Simulation summary

Crystal  Space group  Theory  Average volume per atom [Å³ per atom]
Nb3AgSe6  Cmc21  r2SCAN  24